First-principles data

According to PBEsol (partly with r²SCAN force constants) + T-matrix and Boltzmann transport, interstitial Mn in 4H-SiC (P63mc) (4H polytype, charge +1, no free-carrier scattering, 1e20 defects/cm³, 300 K, relaxation-time approximation) (remark: the same calculation in r2SCAN missed its lab check on dopants that give free carriers; the defect's scattering is probably a little low) has a 50% accumulation frequency of the lattice thermal conductivity of 3.2 THz and a mean free path below which phonons carry 50% of the heat of 910 nm.